Within DD-PBE0 on HSE06 geometries, the V_N-V_Ga complex in GaN (charge +3, spin 3/2, about Cs symmetry, nucleus: Ga with 4 N at 1.93 to 1.94 Å, 1.94 Å from the atom with the most spin, mean of 2 alike, the lower in isotropic coupling's size of 2 such) (remark: a state with opposed spins is lower; the ground state is unsure; the isotropic part lacks core polarization) is found to have a ⁶⁹Ga isotropic hyperfine coupling of -32.1 MHz and a b(⁶⁹Ga) (axial hf term, A∥ = a + 2b) of 1.25 MHz.